DFT-r2SCAN gives Rh₅Zr₃ (space group Cmmm, No. 65) a plasma frequency of 3.32 eV, a rms Fermi velocity of 4.24 ×10⁵ m/s, a resistivity times mean free path of 20.4 ×10⁻¹⁶ Ω m², a lowest plasma frequency of 2.93 eV, a highest plasma frequency of 3.57 eV and a resistivity times mean free path along best axis of 18.5 ×10⁻¹⁶ Ω m².

DFT-r2SCAN predicts that RhAuSe₄ (space group C2/m, No. 12) has a plasma frequency of 1.03 eV, a rms Fermi velocity of 3.13 ×10⁵ m/s, a resistivity times mean free path of 163 ×10⁻¹⁶ Ω m², a lowest plasma frequency of 0.60 eV, a highest plasma frequency of 1.25 eV and a resistivity times mean free path along best axis of 114 ×10⁻¹⁶ Ω m².

DFT-r2SCAN predicts that Al₂Ir₂CoCrV₂ (space group P-4m2, No. 115) has a plasma frequency of 2.27 eV, a rms Fermi velocity of 2.58 ×10⁵ m/s, a resistivity times mean free path of 26.3 ×10⁻¹⁶ Ω m², a lowest plasma frequency of 2.06 eV, a highest plasma frequency of 2.37 eV and a resistivity times mean free path along best axis of 23.7 ×10⁻¹⁶ Ω m².

DFT-r2SCAN predicts that Mg3NiIn3Ge2 (space group P-62m) has a plasma frequency of 4.15 eV, a rms Fermi velocity of 8.38 ×10⁵ m/s, a resistivity times mean free path of 26.7 ×10⁻¹⁶ Ω m², a lowest plasma frequency of 3.13 eV, a highest plasma frequency of 5.66 eV and a resistivity times mean free path along best axis of 15.8 ×10⁻¹⁶ Ω m².

DFT-r2SCAN gives CoY₈ (space group P-62m, No. 189) a plasma frequency of 1.20 eV, a rms Fermi velocity of 1.61 ×10⁵ m/s, a resistivity times mean free path of 61.9 ×10⁻¹⁶ Ω m², a lowest plasma frequency of 0.81 eV, a highest plasma frequency of 1.73 eV and a resistivity times mean free path along best axis of 32.6 ×10⁻¹⁶ Ω m².

DFT-r2SCAN gives Ga₂ZnZr₂ (space group C2/m, No. 12) a plasma frequency of 2.79 eV, a rms Fermi velocity of 2.79 ×10⁵ m/s, a resistivity times mean free path of 20.0 ×10⁻¹⁶ Ω m², a lowest plasma frequency of 2.53 eV, a highest plasma frequency of 3.19 eV and a resistivity times mean free path along best axis of 15.8 ×10⁻¹⁶ Ω m².

r²SCAN+rVV10 gives La₄SbPSe₂ (space group P2/m, No. 10) a plasma frequency of 3.57 eV, a rms Fermi velocity of 5.90 ×10⁵ m/s, a resistivity times mean free path of 23.8 ×10⁻¹⁶ Ω m², a lowest plasma frequency of 3.49 eV, a highest plasma frequency of 3.74 eV and a resistivity times mean free path along best axis of 22.1 ×10⁻¹⁶ Ω m².

DFT-r2SCAN gives ScZrAu2 (space group P4/mmm) a plasma frequency of 4.17 eV, a rms Fermi velocity of 3.72 ×10⁵ m/s, a resistivity times mean free path of 11.2 ×10⁻¹⁶ Ω m², a lowest plasma frequency of 3.89 eV, a highest plasma frequency of 4.68 eV and a resistivity times mean free path along best axis of 9.00 ×10⁻¹⁶ Ω m².